Computed values

Calculations on the (11-26) surface of lead zinc fluoride PbZnF6 (R-3) with r²SCAN (remark: perhaps lowered by a distortion) yield a surface energy per unit area of 0.50 J/m². Calculations on Sc3Ti5N8 (R-3m) with r²SCAN yield a shear modulus of 195 GPa and a modulus of elasticity of 469 GPa. Calculations on the titanium molybdenum germanide Ti2MoGe2 (P4/mbm) with r²SCAN yield a shear modulus of 90 GPa and a modulus of elasticity of 230 GPa. Calculations on MnGa4 (Im-3m) with r²SCAN yield a bulk modulus B of 89 GPa. Calculations on Ti3Te2 (I4/mmm) with r²SCAN yield an average volume per atom of 22.9 Å^3/atom. With r2SCAN+U+rVV10, we obtain for CaCu3Sn4O12 (Im-3) a maximum on-site magnetic moment of 0.70 μB, a spontaneous magnetization of 0.16 T and an E(lowest non-FM order) − E(FM) of 1 meV per magnetic atom. Calculations on the (2 1 1) surface of barium scandium oxide BaScO3 (Pm-3m) with r²SCAN yield a surface energy per unit area of 0.80 J/m². With r²SCAN, we obtain for MnNi3Ge2 (P63/mmc) an average volume per atom of 12.4 Å^3/atom.